We ran DFT (r2SCAN) on the P_Si defect (site 10 of 11) in Sn₃Si₁₁C₂ in P3m1 (2.27% P) and found that its mean distance between the dopant and its 4 nearest neighbours is 2.429 angstrom.
We ran DFT (r2SCAN) on the P_Sn defect in chalcopyrite-type zinc tin antimonide (1 in 8) and found that its mean distance between the dopant and its 4 nearest neighbours is 2.675 angstrom and its ΔV_atom/V_atom is -1.203 %.
When the Pb_B defect in CuBO₂ in I4̄2d (1 in 10) is calculated with DFT (r2SCAN), the mean distance between the dopant and its 4 nearest neighbours is 2.247 angstrom and the ΔV_atom/V_atom is 8.594 %.
We ran hybrid DFT (HSE06) on the Lu_V defect in lanthanum vanadate in P2₁/c (1 in 4) and found that its mean distance between the dopant and its 4 nearest neighbours is 2.165 angstrom and its ΔV_atom/V_atom is 6.692 %.